Calculated properties

* a Ge dangling bond (backed by two Si and one Ge) near the interface of SiO2 on relaxed Si0.5Ge0.5(001), 1.4 Å into the Si0.5Ge0.5 from interface 1, total charge +1, reaction: Ge-H → bare Ge + H in a nearby bond: HISS + transition-state theory with a kT/h prefactor (remark: one path at one site in one model; the same calculation in HSE06 missed its lab check) zero-point-corrected log10 of the reverse reaction rate in s⁻¹ at 125 °C 5.5, zero-point-corrected log10 of the reverse reaction rate in s⁻¹ at 400 °C 8.8
* theta-Al2O3, point defect Mg_Al, aluminum site having 6 oxygen neighbours, mean distance 1.93 Å, excess of spin-up over spin-down worth 1 μB at charge 0 and 0 μB at charge -1: DD-r2SCAN (remark: from an extrapolated curve; such barriers missed their lab check, and real ones can be far lower) classical hole capture barrier at charge -1 from the configuration coordinate diagram 0.02 eV, nonradiative hole capture barrier in the Marcus approximation, charge state -1 before capture 0.01 eV
* gas-phase proton-transfer reaction Ta(CH3O)3Cl2 + CH3OH → Ta(CH3O)4Cl + HCl: ωB97X-D3(BJ) activation entropy at 298 K and 1 bar relative to the separated reactants on the singlet surface -166.2 J/(mol K), ZPE contribution to ΔH‡ relative to the separated reactants on the singlet surface -5.1 kJ/mol
* hydrogen interstitial close to the amorphous ZrO2/amorphous Al2O3 interface, d = 1.9 Å from interface 2 into a-ZrO2, bonding: 1 O (q = +1), 2 Zr (q = -1): HSE06 (remark: one site in one model; the H stays a proton, with its electrons on the stack's own atoms) spin-only total magnetic moment of the supercell, charge state 0 1 Bohr magnetons, H–O bond length, the shortest bond of the H atom, in charge state 0 0.979 Å, IAO partial charge on H (charge state 0) 0.38 e, highest Hirshfeld atomic spin density, on Zr, q = 0 0.40 Bohr magnetons
* second intermediate along the reaction coordinate for Si–O cleavage by H2PO4⁻ in water (SiO2 modeled as a Si(OSiH3)2(OH)-OH cluster), 3 further explicit waters, etchant at 1 mol/L, associative path; at this point: adduct: ωB97M-V/SMD//B3LYP-D4 WBI(Si–O_leaving) 0.35, IAO partial charge of the central Si 1.87 e, q_IAO(leaving O) -0.73 e
* extra Rh atom in OSG (SiCOH) in which one quarter of the bridges are CH2, in the -1 charge state, mean over the most stable site of each cell: r²SCAN (remark: the glass is a bond-switching model) QB(Rh) -0.21 e, total magnetisation 0.0 Bohr magnetons
* freestanding ZrO2 membrane with (111) faces and 6 cation layers, derived from the polar oIII polymorph (Pca2_1), polar axis c, with 1 × (OH⁻ added on the positive face and H⁺ added on the negative face), doped with 1 Ge for Zr per 46 Å² cell, dopants in the middle layers: r2SCAN+rVV10 (remark: not checked against measurements) mean Δ bond vector, doped vs undoped, cation layer 1 from the positive end of the polarization 0.01 Å, mean Δ bond vector, doped vs undoped, cation layer 2 from the positive end of the polarization 0.03 Å, mean Δ bond vector, doped vs undoped, cation layer 3 from the positive end of the polarization 0.09 Å, mean Δ bond vector, doped vs undoped, cation layer 4 from the positive end of the polarization 0.23 Å, mean Δ bond vector, doped vs undoped, cation layer 5 from the positive end of the polarization 0.09 Å, mean Δ bond vector, doped vs undoped, cation layer 6 from the positive end of the polarization 0.02 Å
* RhSi [No. 62], vacancy-assisted Pt migration, Rh sublattice, paired with V_Rh, lattice parameters b < a < c: PBEsol on r2SCAN geometries (remark: not checked against measurements) Eb(solute–vacancy), with Eb > 0 for attraction 0.23 eV
* amorphous Si3N4 slab with 4.3 F/nm² and 4.3 NH/nm² on its surface, N atom (bonded to 2 C, and to Si of the surface) of intact adsorbed pyridine, adsorbed at a surface density of 0.86 × 10¹⁴ per cm²: HSE06 ΔSCF on r2SCAN+rVV10 geometries (remark: its lab check passed, but had no case like this; one small patch, and a learned potential made the glass; the surface is metastable, as it has a lower form; less sure, as electrons probably drifted into a level that the hole pulls down) EB(N 1s) (adsorbate-free surface E_vac = 0, calibrated to one experimental line) 405.86 eV, N 1s chemical shift referenced to the substrate's own N 1s line 2.95 eV
* aqueous Si-F bond hydrolysis in the fluorinated SiO2 cluster model Si(OSiH3)3-F with H3PO4 assistance, 3 extra explicit H2O, [etchant] = 1 M, associative pathway: ωB97M-V/SMD//B3LYP-D4 (remark: this method missed its lab check) relative electronic energy of the second intermediate (adduct, separated reactants set to zero) -7.4 kJ/mol
* thermal ALD of TiSi2 on Si/Ti-terminated C54-TiSi2(131) (axes a < b < c) from Ti(CH3)2Cp2, then SiH4, then H2, doses: 10 Pa for 2 s then 100 Pa for 10 s then 100 Pa for 10 s, with 5 s purges: a mean-field microkinetic model on optB88-vdW//rev-vdW-DF2 (worse than guessing on published processes) (remark: this model missed its lab check; the model has no sink for the precursor's carbon, so any that stays limits growth; saturation is unsure, as dense layers rebuild the surface; self-limited growth, with solid SiC favoured) net per-cycle Si growth at 400 °C 2.3 atoms/nm², net per-cycle Ti growth at 400 °C 1.2 atoms/nm²
* amorphous In-Ga-Zn-O (In:Ga:Zn = 2:1:1), Zn atom (bonded to 4 O; 3.05 Å from the defect) at an O vacancy holding one H (charge -1; as H on metal; the missing O was bonded to 1 In, 1 Ga and 1 Zn; nearest metals Zn at 1.5 Å, Ga at 1.8 Å, In at 2.0 Å, Ga at 2.7 Å and Zn at 3.5 Å): r²SCAN (remark: such values missed their lab check; a learned potential made the glass; the structure isn't a minimum in HSE06; it may ionize in a larger cell; metals trap two of the electrons, and in HSE06 such forms are almost never as stable as charge +1) ⁶⁷Zn C_Q 21.5 MHz, ηQ 0.31
* quartz-type GeO2, Y_Ge-P_Ge complex, charge 0, atom: O with 1 P at 1.49 Å and 1 Y at 2.20 Å, 1.5 Å from the defect: r2SCAN ΔSCF (remark: such values missed their lab check) O 1s core-electron binding energy shift (ΔCEBE) relative to the pristine lattice 0.16 eV, initial-state term of ΔEB(O 1s) (defective minus perfect crystal) -0.44 eV, final-state term of the O 1s CLS (referenced to the defect-free bulk) 0.60 eV
* freestanding Hf0.5Zr0.5O2 membrane with (001) faces and 6 cation layers, derived from the polar oIII polymorph (Pca2_1), polar along c, Hf and Zr alternating plane by plane, 1×2 supercell, 2 OH⁻ added to the positive end and 2 H⁺ added to the negative end of the polarization, 2 Sc replacing Hf and 1 missing O per 53 Å² cell, dopants placed in the outermost cation layer at the positive end: r2SCAN on r2SCAN+rVV10 geometries (remark: not checked against measurements; includes a lasting rearrangement of the host; sensitive to the arrangement of H) Δ[E_vac(+P face) − E_vac(−P face)] on doping 0.34 eV
* Mo(110) (clean), band of the up-and-down vibration of H bonded to three Mo (mixed with the in-plane vibration of H bonded to three Mo; one mode per cell) at the reacting site before the step Cl* + H* → HCl (earlier: HCl dissociates at a bond to H), supercell cross-section 1.1 nm²: PBEsol (remark: not checked against measurements) IR intensity per cell with the field normal to the surface 0.3 km/mol
* TMSCl adsorbed on the clean Ni(100) surface, intact molecule, surface coverage 1.04 nm^-2: rev-vdW-DF2 (remark: at best metastable, as a reacted form is lower in r2SCAN+rVV10) shortest bond length between an Cl atom of the adsorbate and an Ni atom of the surface 2.36 Å
* amorphous In-Ga oxide (In:Ga = 1:5), O atom (bonded to 3 Ga at 1.81 to 1.98 Å), defect-free, quenched sample 7: LAK on r2SCAN geometries (remark: such values missed their lab check; a learned potential made the glass) nuclear quadrupole coupling constant C_Q of ¹⁷O 5.54 MHz
* hexagonal BN, Be_B-Be_B complex, at the measured lattice, charge 0, spin 1, about C1 symmetry, nucleus: N with 2 B at 1.42 to 1.43 Å and 1 Be at 1.60 Å, 2.54 Å from the atom with the most spin: HSE06 isotropic hyperfine parameter A_iso of ¹⁴N 9.01 MHz, ¹⁴N anisotropic hyperfine constant b (A∥ = a + 2b) 3.96 MHz, CQ(¹⁴N) -1.20 MHz, quadrupolar asymmetry parameter ηQ 0.52, site spin magnetisation (Voronoi-cell integration) 0.146 electrons, PAW-sphere s spin population of the atom 0.008 electrons
* the reaction TaF5* + H* → TaF4* + HF* on Si-terminated TaSi2(10-12) precovered with 13.8 H per nm², 1.53 nm² cell: harmonic transition-state theory on rev-vdW-DF2 (remark: this method missed its lab check on clean surfaces' barriers; the surface itself rearranges; the barrier may be too high, as the path starts above the reactants' lowest state; the layer rearranges into a higher form than its reference, and a lower one may exist; the barrier may be too low, as DFT didn't follow the whole path; DFT didn't follow the whole path; may be too fast, as any rise to the separated fragments isn't counted) log10 of the forward rate constant in site⁻¹ s⁻¹ at 200 °C and unit coverages -9.0, log10 of the forward rate constant in site⁻¹ s⁻¹ at 300 °C and unit coverages -5.2, log10 of the forward rate constant in site⁻¹ s⁻¹ at 400 °C and unit coverages -2.5
* cubic La2O3, point defect Pd_i, optimal growth conditions for doping, Pd at 0 eV on a chemical-potential scale where the pure element is 0: r2SCAN with HSE06 band edges (remark: a lower state may be missing; the defect may not keep this charge in a larger cell; not checked against measurements) formation energy (charge -4, Fermi level at VBM) 20.07 eV
* bare m-HfO2(-111), reaction SiH2(NEt2)2 → SiH2(NEt2)* + NEt2* (dissociative adsorption), periodic surface cell, 1.31 nm²: r2SCAN+rVV10 Bader charge of reacting Hf (TS) 2.71 e, Bader charge of reacting O (TS) -1.54 e, Bader charge of reacting Si (TS) 3.03 e, Bader charge of reacting N (TS) -1.24 e
* unmodified rhodium (111), ordered monolayer of the carboxylic acid C13H10O2 (R-COOH → RCOO* + ½ H2, R = biphenyl-4-yl): r2SCAN+rVV10 on rev-vdW-DF2 geometries (remark: not checked against measurements; a small difference, which magnifies errors) reaction energy per additional molecule as coverage goes from 3.22 to 4.02 nm⁻² (negative if favourable) -2.3 eV, reaction energy per additional molecule as coverage goes from 4.02 to 4.60 nm⁻² (negative if favourable) -1.8 eV
* Al-on-Si substitution near the SiO2/polar Al0.25Ga0.75N interfaces, 5.9 Å into a-SiO2 from interface 1, where SiO2 meets the metal-polar (0001) face of Al0.25Ga0.75N, site with 4 bonds to O: HSE06 (remark: one site in one model) spin-only total magnetic moment of the supercell, charge state -1 0.00 Bohr magnetons, Al–O bond length, the shortest bond of the Al atom, in charge state -1 1.717 Å, IAO partial charge on Al (charge state -1) 1.41 e
* hydrogen interstitial (H_i) in amorphous In-Sn oxide with In:Sn = 5:1, structure 1, 155 atoms per cell: r²SCAN (remark: a learned potential made the glass; not checked against measurements; the RPA puts such levels lower in energy; the trap may ionise in a larger cell) energy separation EC − ET for the +1/-1 transition between the lowest-energy sites of the two charge states -1.40 eV
* reaction Ru(Me-amd)2(CO)2* + H* → Ru(Me-amd)(CO)2* + HMe-amd* on Ru(0001) precovered with 5.0 H per nm², 1.59 nm² cell, HMe-amd: N,N'-dimethylacetamidine, Me-amd: N,N'-dimethylacetamidinate: harmonic transition-state theory on optB88-vdW//rev-vdW-DF2 (remark: the same calculation in rev-vdW-DF2 missed its lab check on clean surfaces' barriers; the barrier may be far too high, as the path may not begin at the reactant's lowest pose; the saddle has no imaginary mode on a rigid slab; the search may have missed a lower arrangement of the layer; the barrier may be too low, as DFT didn't follow the whole path; DFT didn't follow the whole path; may be too fast, as any rise to the separated fragments isn't counted) log10 of the forward rate constant in site⁻¹ s⁻¹ at 200 °C and unit coverages -2.5, log10 of the forward rate constant in site⁻¹ s⁻¹ at 300 °C and unit coverages 0.5, log10 of the forward rate constant in site⁻¹ s⁻¹ at 400 °C and unit coverages 2.6
* reaction Cu(Cp)* + H* → Cu* + CpH* on Al/Cu-terminated θ-CuAl2(101): harmonic transition-state theory on r2SCAN+rVV10//rev-vdW-DF2 (remark: the same calculation in rev-vdW-DF2 missed its lab check on barriers; the saddle is only one stage's, and another may be higher; DFT didn't follow the whole path) log10 of the forward rate constant in site⁻¹ s⁻¹ at 200 °C and unit coverages 1.3, log10 of the forward rate constant in site⁻¹ s⁻¹ at 300 °C and unit coverages 3.4, log10 of the forward rate constant in site⁻¹ s⁻¹ at 400 °C and unit coverages 4.9, 300 °C reverse rate constant per site at unit coverages, log10(k/s⁻¹) 10.8
* gaseous PCl2(NHMe), name: dichloro(methylamino)phosphine: binary-encounter-Bethe (BEB) theory on G0W0 levels//ωB97X-D3(BJ) (remark: not checked against measurements) electron energy E_max at peak ionization cross section 69 eV
* ordered Hf0.5Zr0.5O2 [No. 7], H_i-Sr_Hf complex, polar orthorhombic phase, Hf and Zr in alternate (001) planes, charge -3, atom: Sr with 7 O at 2.34 to 2.51 Å and 1 H at 2.40 Å, part of the defect: r²SCAN net Bader charge on Sr in the ground state 1.57 e
* rutile (TiO2), point defect Co_Ti, charge +2, spin 3/2, about Cs symmetry, nucleus: O with 3 Ti at 1.87 to 2.14 Å, 2.72 Å from the atom with the most spin: PBEsol on HSE06 geometries (remark: a lower, rearranged state exists) isotropic hyperfine parameter a for ¹⁷O -1.84 MHz, anisotropic ¹⁷O hyperfine coupling constant b (A∥ = a + 2b) 1.50 MHz, ¹⁷O quadrupole coupling constant -1.44 MHz, site spin magnetisation (Voronoi-cell integration) 0.052 electrons
* ScF3(100) at its fivefold site, ligand transfer F* + HCOOH → HCOO* + HF, which hands HCOO to a top Sc atom (originally bonded to 5 F), 1.62 nm² cell: rev-vdW-DF2//r2SCAN+rVV10 (remark: not checked against measurements; the product has a lower form) reaction energy from the separated reactants to the separated products -0.01 eV, ΔE_des of the gaseous product 1.23 eV
* Si–Si cleavage step in silicon wet etching by aqueous HF with H3O⁺ (cluster model SiH(OH)2-SiH3), with 3 extra water molecules treated explicitly, 1 mol L⁻¹ preassembled etchant, via an associative pathway: PBE0-D3(BJ)/SMD//B3LYP-D4 (remark: this method missed its lab check) ΔG(separated reactants → reactant complex) at 25 °C 11.3 kJ/mol, first transition-state Gibbs energy referenced to infinitely separated reactants (silicon–fluorine bond formation and 2 hydrogen transfers, 25 °C) 66.9 kJ/mol, free energy of intermediate 1 (adduct) at 25 °C with respect to the separated reactants 50.9 kJ/mol, Gibbs free energy ΔG at 25 °C of the second transition state, in which the Si–Si bond breaks, referenced to infinitely separated reactants 102.1 kJ/mol, free energy of intermediate 2, with the bond cleaved and a new group on the centre, relative to the isolated reactants at 25 °C 77.7 kJ/mol, ΔG of the product complex vs. separated reactants (25 °C) -92.7 kJ/mol
* Si dangling-bond defect of the Si_2O≡Si type near the interface of HfO2 on Si(001), 0.6 Å into the Si from interface 2, the lower (001) face of Si against HfO2, total charge -1, reaction: Si-H → bare Si + H in a nearby bond: r2SCAN + harmonic transition-state theory (remark: one path at one site in one model; a carrier stays in the bands, so the reacting atoms have another charge; only H's modes are counted; no tunnelling; the same calculation in HSE06 missed its lab check) ratio of forward rate constants for H and D, kf(H)/kf(D), at 125 °C 1.8, ratio of forward rate constants for H and D, kf(H)/kf(D), at 400 °C 1.6, KIE (kH/kD) of the reverse reaction at 125 °C 1.7, KIE (kH/kD) of the reverse reaction at 400 °C 1.5